Formula & Space group & Case & Method & Remark & Result \\
\hline
AlN(0001), with OH on three in four of the top Al atoms and H2O on the rest & - & band of the Al-O stretch of OH bonded to Al (mixed with the motion of the slab's own bonds; 8 modes per cell), 1.0 nm² cell & PBEsol & the slab has an unscreened polarization field & mean length of the bonds involved in the stretch 1.777 Å \\
gaseous Ti(NH2)(NMe2) & - & name: amido(dimethylamido)titanium & ωB97M-V//ωB97X-D3(BJ) & - & Ti-centred 4s character of the orbital holding the additional electron in the structurally relaxed anion 55 %; Ti-centred 3d character of the orbital holding the additional electron in the structurally relaxed anion 20 %; proportion of the added electron's orbital lying outside the occupied shells of the free atoms at the optimized anion geometry 21 %; √⟨r²⟩ of the excess-electron orbital at the anion's equilibrium structure 2.9 Å \\
am-InGaZnO$_4$ & - & In atom (bonded to 6 O; 2.82 Å from the defect) at interstitial H (charge -1; as a hydroxyl; nearest metals Zn at 2.4 Å, Zn at 2.5 Å, Ga at 2.5 Å, Ga at 2.5 Å and In at 2.8 Å) & LAK on r2SCAN geometries & such values missed their lab check, which had only other elements; a learned potential made the glass; metals trap two of the electrons, and in HSE06 such forms are almost never as stable as charge +1 & C_Q (e²qQ/h) of ¹¹⁵In 128 MHz \\
amorphous Al$_2$O$_3$ with 7.2 OH/nm² & - & inhibitor layer of butanal (bound by butanal → C4H8O*), lateral cell area 1.11 nm², 0.9 molecules per square nanometre & r2SCAN+rVV10 & one patch of a glass that a learned potential made; the slab has a lower form; this layer may not form & projected vdW area of the molecules per unit surface area, overlaps counted once 0.27; largest pinhole diameter 7.6 Å; average layer height above the surface, taken at the molecules' uppermost atoms 3.4 Å \\
gas-phase reaction (CH3)2NNH2 → N(CH3)2 + NH2 & - & - & r2SCAN-D4//PBE0-D3(BJ) & not checked against measurements & molar enthalpy of reaction at 298 K 225.1 kJ/mol \\
3C-SiC & F-43m & Ni on Si's site, in its lowest form at each charge & DD-r2SCAN & not checked against measurements & isotropic elastic dipole in charge state -1 with the Fermi level at the VBM (positive for lattice expansion) 4.5 eV \\
wurtzite ZnO co-doped with Li (4.17% of cation sites) and B (4.17% of cation sites) & - & unstressed, disorder represented by a single Zn$_{44}$Li$_2$B$_2$O$_{48}$ quasirandom cell & r2SCAN & not checked against measurements & a-axis length 3.198 Å; unit-cell edge c 5.157 Å \\
bond scission in a free Al(NCO)$_3$ molecule to form Al(NCO)$_2$ and NCO & - & - & r2SCAN-D4//ωB97X-D3(BJ) & not checked against measurements & 0 K bond dissociation energy 5.11 eV \\